formula & case & method & remark & Si-29 contact hyperfine constant [MHz] & ²⁹Si dipolar hyperfine coupling T (A∥ = a$_{iso}$ + 2T) [MHz] \\
\hline
beta-Si$_{3}$N$_{4}$ & O$_\text{i}$–C$_\text{N}$, charge 0, spin 1/2, on the N site with 3 Si at a mean 1.74 Å, about Cs symmetry, nucleus: Si with 4 N at 1.73 to 1.74 Å, 4.81 Å from the atom with the most spin, mean of 2 alike & PBEsol on HSE06 geometries & the isotropic part lacks core polarization & -5.70 & -0.68 \\
zinc-blende SiGe & V$_\text{Si}$–P$_\text{Ge}$, an ordered alloy, charge -1, spin 1, about C3v symmetry, nucleus: Si with 4 Ge at 2.40 to 2.41 Å, 2.41 Å from the atom with the most spin, mean of 3 alike & HSE06 & the ground state is unsure; the isotropic part lacks core polarization & -2.65 & -1.10 \\